Compound, Symmetry, System, Theory, Remark, Relative energy E_rel vs. the R3m (form 1) polymorph [meV atom⁻¹]
rock-salt zinc sulphide, "Fm-3m, no. 225", -, WC, doubtful: it includes the strain energy of another functional's geometry, 270.2
cadmium sulphide, "R3m, no. 160", starting from R3m structure 2, PET-OMat-S (machine-learned potential), -, 0.22